When Hf4AlGa (P4/mcc) is calculated with DFT-PBE, the mass per unit volume is 11.08 g/cm^3, the mean nearest-neighbour distance is 2.802 angstrom, the cell length a is 6.774 angstrom and the c-axis length is 5.295 angstrom.